At the GGA-PBEsol level, the (110) surface of ZrPtSi (space group F-43m) (8.6 Å film) shows a mean distance to the nearest neighbour of 2.529 Å, a distance between the film's outermost nuclei of 6.581 Å and a shortest distance between two atoms of 2.433 Å.

Experiment gives SiO2 (phase not stated) an electron affinity of 0.9 eV. At the GGA-PBEsol level, the (110) face of stishovite (silicon dioxide) (film thickness 14.8 Å) shows an electron affinity of 4.00 eV.

At the PBE+D3(BJ) level, a 2D slab of VSn<sub>2</sub>S<sub>3</sub>Se<sub>3</sub> (space group #8) (1 monolayer) shows a work function of 5.62 eV.

According to PET-OMat-S (machine-learned potential), a neutral Ni-on-Co antisite in CoNiSi<sub>2</sub> (space group #4) (32-site supercell, all Δμ = 0 relative to the elemental phases) has a defect formation energy of 0.49 eV.

At the GFN1-xTB (tight binding) level, the neutral C vacancy in Ge<sub>7</sub>C (space group #156) (32-atom supercell) shows a density of states within about 0.4 eV of the Fermi level of 0.282 states/eV per atom.

According to GGA-PBE, the neutral Si vacancy in ditantalum silicide (space group #140) (supercell size: 24 atoms, chemical potential limit: Ta-rich) has a defect formation energy of 1.68 eV.

At the r²SCAN level, B substituting for C in LiC6 (space group P6/mmm) (5.56% B) shows a density of states within about 0.4 eV of the Fermi level of 0.144 states/eV per atom.

According to r²SCAN+rVV10, a 2D slab of lanthanum oxyiodide (space group #129) (1 monolayer) has an ionization potential of 6.89 eV.

At the GGA-PBEsol level, Li2H2SO5 (space group P21) shows a computed band gap of 5.82 eV.

At the GGA-PBEsol level, CdHfRe<sub>2</sub>Fe<sub>2</sub> (space group #6) shows a net moment of 0.43 μB per atom.

According to GGA-PBEsol, the (10-10) face of Ti<sub>2</sub>CN (space group #166) (film thickness 4.3 Å) has a mean distance to the nearest neighbour of 1.962 Å, a distance between the film's outermost nuclei of 3.901 Å and a shortest distance between two atoms of 1.845 Å.

According to r²SCAN, the (010) surface of GaAl2Sb3 (space group Imm2) (13.1 Å film) has a mean distance to the nearest neighbour of 2.662 Å, a distance between the film's outermost nuclei of 11.45 Å and a shortest distance between two atoms of 2.646 Å.

At the r²SCAN+D3(BJ) level, ZrSSe (space group #12) shows a volume of 24.2 Å³ per atom.

At the optB88-vdW level, PdAs2 (space group Pa-3) shows a density of states within about 0.4 eV of the Fermi level of 0.262 states/eV per atom.

According to GGA-PBE, the (001) face of B20 cobalt monosilicide (film thickness 8.9 Å) has a surface energy of 1.91 J/m².

At the HSE level, the (001) surface of CsI3 (space group Pnma) (15.7 Å film) shows an electron affinity of 3.99 eV.